Computed values

ordered Hf0.5Zr0.5O2 in Pc, F_O-Sc_Hf pair, polar orthorhombic phase, Hf and Zr in alternate (001) planes, charge +1, spin 1/2, on the O site with 2 Hf and 1 Zr at a mean 2.11 Å, about C1 symmetry, nucleus: O with 2 Zr at 2.03 to 2.27 Å and 1 Hf at 2.12 Å, 2.56 Å from the atom with the most spin
functional: PBEsol on HSE06 geometries
remark: a lower, rearranged state exists
Fermi contact hyperfine coupling a_iso of ¹⁷O: -9.34 MHz
anisotropic ¹⁷O hyperfine coupling constant b (A∥ = a + 2b): -22.0 MHz
e²qQ/h for ¹⁷O: 1.90 MHz
spin-up minus spin-down electron count in the atom's Voronoi cell: 0.141 electrons

Mo(110) (clean surface), C atom (bonded to H and 2 C, and to 3 Mo of the surface; one of 2 alike) of intact adsorbed NiCp2, adsorption density 0.89 nm⁻²
functional: RPBE ΔSCF on r2SCAN+rVV10 geometries
remark: not checked against measurements; partly dissociated, with a bond stretched by over 18%; at best metastable, as a reacted form is lower
shift in C 1s core ionisation energy (binding energy plus adsorbate-free surface work function) relative to carbon attached to 4 H in CH4 gas: -1.91 eV